Compound; Space group; Functional; Result
Ca5Sb2O2; Pbam; r²SCAN; "electron effective mass in the lightest direction 0.28 m₀; m*_e along the heaviest axis 0.94 m₀; DOS effective mass of electrons m_de 0.41 m₀; splitting between the lowest and next conduction bands at the conduction band minimum 0.15 eV; minimum energy separation to the next conduction band for states near the CBM 0.10 eV; abs(E_c↑ − E_c↓) 0.00 eV"
TlInI2; Amm2, orthorhombic; a calculation of effective masses (r2SCAN on HSE06+D3's structure, without spin-orbit coupling); "electron effective mass in the lightest direction 0.19 m₀; m*_e along the heaviest axis 0.49 m₀; DOS effective mass of electrons m_de 0.44 m₀; splitting between the lowest and next conduction bands at the conduction band minimum 0.89 eV; minimum energy separation to the next conduction band for states near the CBM 0.71 eV; avg. m_h* 0.52 m₀"
KMg2Zn2P3; R-3m, rhombohedral; PBEsol; "electron effective mass in the lightest direction 0.42 m₀; m*_e along the heaviest axis 0.44 m₀; DOS effective mass of electrons m_de 0.85 m₀; splitting between the lowest and next conduction bands at the conduction band minimum 0.70 eV; minimum energy separation to the next conduction band for states near the CBM 0.65 eV; lowest hole effective mass in any crystal direction 0.33 m₀"
AuInSnTe4; I-4; r2SCAN+rVV10; "electron effective mass in the lightest direction 0.09 m₀; m*_e along the heaviest axis 0.27 m₀; DOS effective mass of electrons m_de 0.11 m₀; splitting between the lowest and next conduction bands at the conduction band minimum 0.99 eV; minimum energy separation to the next conduction band for states near the CBM 0.91 eV; lowest hole effective mass in any crystal direction 0.34 m₀"
ScGeTe3; R-3; r²SCAN; "electron effective mass in the lightest direction 0.51 m₀; DOS effective mass of electrons m_de 3.30 m₀; splitting between the lowest and next conduction bands at the conduction band minimum 0.77 eV; minimum energy separation to the next conduction band for states near the CBM 0.69 eV; lowest hole effective mass in any crystal direction 0.33 m₀; largest principal effective mass of holes 1.64 m₀"
half-Heusler ScAuSn; F-43m, cubic; r²SCAN; "electron effective mass in the lightest direction 0.54 m₀; m*_e along the heaviest axis 0.54 m₀; DOS effective mass of electrons m_de 1.549 m₀; splitting between the lowest and next conduction bands at the conduction band minimum 1.20 eV; lowest hole effective mass in any crystal direction 0.498 m₀; largest principal effective mass of holes 0.498 m₀"
CuSnTaS5; P2_1/m, monoclinic; r²SCAN; "electron effective mass in the lightest direction 0.23 m₀; DOS effective mass of electrons m_de 1.40 m₀; splitting between the lowest and next conduction bands at the conduction band minimum 0.09 eV; minimum energy separation to the next conduction band for states near the CBM 0.06 eV; lowest hole effective mass in any crystal direction 0.45 m₀; hole DOS mass 3.16 m₀"
PbO; R-3, rhombohedral; PBE; "electron effective mass in the lightest direction 0.62 m₀; m*_e along the heaviest axis 2.482 m₀; DOS effective mass of electrons m_de 1.47 m₀; splitting between the lowest and next conduction bands at the conduction band minimum 1.17 eV; lowest hole effective mass in any crystal direction 0.938 m₀; largest principal effective mass of holes 2.325 m₀"
B2SeS; P3m1, trigonal; r²SCAN; "electron effective mass in the lightest direction 0.35 m₀; m*_e along the heaviest axis 1.37 m₀; DOS effective mass of electrons m_de 3.15 m₀; splitting between the lowest and next conduction bands at the conduction band minimum 0.91 eV; minimum energy separation to the next conduction band for states near the CBM 0.54 eV; lowest hole effective mass in any crystal direction 0.32 m₀"
InGa3Se4; Pm; r2SCAN+rVV10; "electron effective mass in the lightest direction 0.15 m₀; splitting between the lowest and next conduction bands at the conduction band minimum 0.27 eV; hole DOS mass 0.71 m₀; largest principal effective mass of holes 1.66 m₀; energy separation between the highest and second-highest valence bands at the VBM k-point 1.26 eV; minimum energy separation to the next conduction band for states near the CBM 0.19 eV"
Cu2HgZrSe4; I-42m, tetragonal; r²SCAN; "electron effective mass in the lightest direction 0.38 m₀; m*_e along the heaviest axis 11.63 m₀; DOS effective mass of electrons m_de 1.11 m₀; splitting between the lowest and next conduction bands at the conduction band minimum 1.14 eV; minimum energy separation to the next conduction band for states near the CBM 0.61 eV; abs(E_c↑ − E_c↓) 0.00 eV"
SrCu2GeS4; I222, orthorhombic; r²SCAN; "electron effective mass in the lightest direction 0.38 m₀; m*_e along the heaviest axis 0.60 m₀; DOS effective mass of electrons m_de 0.45 m₀; splitting between the lowest and next conduction bands at the conduction band minimum 1.74 eV; minimum energy separation to the next conduction band for states near the CBM 1.67 eV; lowest hole effective mass in any crystal direction 0.39 m₀"
HfZrSeS5; Pm; r²SCAN; "electron effective mass in the lightest direction 0.09 m₀; DOS effective mass of electrons m_de 2.54 m₀; splitting between the lowest and next conduction bands at the conduction band minimum 0.66 eV; minimum energy separation to the next conduction band for states near the CBM 0.55 eV; lowest hole effective mass in any crystal direction 0.67 m₀; largest principal effective mass of holes 39.77 m₀"
Ga8P6Se2S; C222_1, orthorhombic; a calculation of effective masses (r2SCAN on HSE06's structure, without spin-orbit coupling); "electron effective mass in the lightest direction 0.21 m₀; m*_e along the heaviest axis 0.28 m₀; DOS effective mass of electrons m_de 0.22 m₀; splitting between the lowest and next conduction bands at the conduction band minimum 0.15 eV; minimum energy separation to the next conduction band for states near the CBM 0.06 eV; abs(E_c↑ − E_c↓) 0.00 eV"
ZrCl2; P6_3/mmc, hexagonal; a calculation of effective masses (r2SCAN on HSE06+D3's structure, without spin-orbit coupling); "electron effective mass in the lightest direction 0.68 m₀; m*_e along the heaviest axis 0.82 m₀; DOS effective mass of electrons m_de 2.34 m₀; splitting between the lowest and next conduction bands at the conduction band minimum 0.55 eV; minimum energy separation to the next conduction band for states near the CBM 0.33 eV; avg. m_h* 0.69 m₀"
AgAuBr2; Pccm, orthorhombic; a calculation of effective masses (r2SCAN on HSE06+D3's structure, without spin-orbit coupling); "electron effective mass in the lightest direction 0.31 m₀; m*_e along the heaviest axis 0.84 m₀; DOS effective mass of electrons m_de 0.45 m₀; splitting between the lowest and next conduction bands at the conduction band minimum 1.06 eV; minimum energy separation to the next conduction band for states near the CBM 0.85 eV; avg. m_h* 0.49 m₀"